First-principles data

LiSbTe₂ [Fd3̄m]
functional: SCAN
remark: doubtful: it includes the strain energy of another functional's geometry
energy relative to the R-3m order: -0.218 meV/atom

KBiS₂ (potassium bismuth sulfide) [Cmmm], ordered P2/m structure with 67% unlike-atom pairs
functional: revPBE
energy relative to the R-3m order: 282.7 meV/atom

RhCo [Imma]
functional: LDA
remark: doubtful: the cells may be in different spin or electronic states, so their differences needn't come from the stated change
energy relative to the R-3m order: 3.980 meV/atom

CoPd [Imma]
functional: MEAM (force field)
energy relative to the R-3m order: -7.694 meV/atom